DyAsTe (Pnma) | r²SCAN (remark: no self-trapped carrier was found) | stabilisation energy of the self-trapped hole relative to the delocalised hole 0.00 eV
GaSiTa3 (No. 65) | r²SCAN | shear modulus 127 GPa | Young's modulus (Y) 318 GPa
N2SiZr3 (10-12) (No. 194) | r²SCAN | specific surface energy 1.7 J m-2
Zr5CuSb3 (P63/mcm), (10-10) surface | RPBE | CO adsorption energy (RPBE) -1.928 eV
Ga3Sr2 (No. 63) | r²SCAN | volume per atom 28 Å3/atom
BaBi3 (No. 221) | r²SCAN | magnetic moment per atom 0.0 μB/atom
HfNbNi6 (No. 187) | r²SCAN | calculated band gap 0.0 eV
chalcopyrite GeSb2Zn, Cu interstitial (Cu_i) | a hydrogen-like model (on r2SCAN's band mass) (remark: a hydrogen-like estimate) | depth of the donor charge transition level from the CBM 0.00 eV | deepest defect transition level, from the nearer of the VBM and CBM 0.00 eV
CuN4Ti6 (No. 166) | r²SCAN (remark: the magnetic order is undecided) | site magnetic moment (max.) 0.13 μB | magnetization 0.05 T | abs(P(EF)) 15 % | lowest energy among non-FM spin configurations, referenced to FM 1 meV per magnetic atom
beta-tin Ge (No. 141) | r²SCAN | crystal density 6.46 g/cm3 | cohesive energy of the solid 3.52 eV atom⁻¹ | electronic density of states at the Fermi level N(EF) 0.356 per eV per atom; vs lab value: Ge (Fd-3m): density 5.36 g/cm³ (298 K); Ge (diamond structure, Fd-3m): cohesive energy 3.85 eV per atom (single crystal)
FeMn3Si4 (11-20) (No. 146) | r²SCAN | specific surface energy 1.8 J m-2
Zr2CoAs (P21/m) | r²SCAN | volume per atom 18 Å3/atom
NbWS4 (Pm) | r2SCAN+D4 | sliding barrier ΔE_slide 1.62 meV/Å^2 | interlayer sliding barrier (at the harder gap if there are two) 1.62 meV/Å^2
Hf2N3Sc (No. 164) | GGA-PBEsol | ΔHf -2.0 eV atom⁻¹
Ge4Ta3Zr2 (110) (No. 62) | r²SCAN | vacuum work function 4.0 eV
CdCu2Se4Si (001) (No. 121) | r²SCAN (remark: on (001), next to Cu) | Ea(CH4* dissociation, r2SCAN) 2.15 eV | dissociative adsorption barrier of gas-phase CH4 (r2SCAN) 2.076 eV | r2SCAN saddle-point energy for CH4 dissociation 2.08 eV
O32RuS7Te8 (No. 1) | r²SCAN | site magnetic moment (max.) 1.91 μB | magnetization 0.06 T
Pt2Au (P-3m1) | r²SCAN | magnetic moment per atom 0.0 μB/atom
Cd2PSb3Sn2 (No. 5) | the study of doping limits (r2SCAN+rVV10, against HSE06's band edges) | n-type doping limit (E_CBM − EF) -0.365 eV | VBM-referenced Fermi energy at the hole-doping limit -0.13 eV
CuGe3V12 (No. 47) | GGA-PBEsol | average surface energy of the equilibrium crystal shape 2.53 J m-2 | equilibrium morphology flatness 1.003 | elongation of the equilibrium crystal habit 1 | sphericity of the equilibrium crystal shape 0.97 | 5 nm particle formation energy -0.014 eV atom⁻¹
Lu2Mn3Si5 (No. 128) | r²SCAN (remark: the magnetic order is undecided) | magnetic moment per atom 0.2 μB/atom
N2Y3 (10-1) (No. 12) | r2SCAN+rVV10 | specific surface energy 1.2 J m-2
L12 AlPt3 (110) | r²SCAN | vacuum work function 4.8 eV
HfTi3 (20-21) (No. 191) | r2SCAN+rVV10 | vacuum work function 4.0 eV
Ca4LaO(BO3)3 (Cm), (010) surface | r²SCAN (remark: a learned potential puts a cut that couldn't be used 0.30 J/m² lower) | CBM depth below vacuum (semi-local functional) 0.76 eV | depth of the valence band maximum below the vacuum level in semilocal DFT 5.72 eV
S4TeZn5 (11-20) (No. 160) | r2SCAN+rVV10 | ionization potential (IP) 5.4 eV
Au6Cu5 (No. 71) | r²SCAN | shear modulus 23 GPa | Young's modulus (Y) 64 GPa
Ag7Zn(P2O7)4 (C2) | HSE | crystal density 4.54 g/cm3 | ΔE vs. competing phases 57 meV/atom
Bi2LiPd2 (No. 187) | r²SCAN | ΔHf -0.3 eV atom⁻¹
Pt3Sb4Zr3 (No. 220) | HSE06 with spin-orbit coupling | calculated band gap 1.0 eV
Ag5InMg4 (No. 166), slab: large | r²SCAN | H adsorption energy (r2SCAN) -0.074 eV | energy of adsorption of CO (r²SCAN meta-GGA) -0.46 eV | r²SCAN adsorption energy difference ΔE_H − ΔE_CO 0.38 eV
Mg2Pt5Ge (Cmmm), (221) surface | r²SCAN (remark: on (221), O next to Mg and Pt, H to Pt) | H2O dissociated-state energy with the fragments next to each other (r2SCAN meta-GGA) -0.82 eV